{"formula": "AgAlSiTe4", "sg": "I-4", "xc": "an optimally tuned hybrid with spin-orbit coupling", "calculated band gap [eV]": 1.9}
{"formula": "hexagonal GdHI2", "sg": "P6_3/mmc", "xc": "HSE", "calculated band gap [eV]": 3.7}